Computed values

HfSn5Se12 (space group C2) by AM05 (remark: doubtful: it includes the strain energy of another functional's geometry) → energy of mixing from SnSe2 and HfSe2 in the Fdd2 structure 43.94 meV/atom